Simulation summary

When Rb6OCl3 [R-3c] is calculated with r²SCAN+rVV10, the first-neighbor distance r(Rb–O) is 2.69 Å and the first-neighbor distance r(Rb–Cl) is 3.34 Å.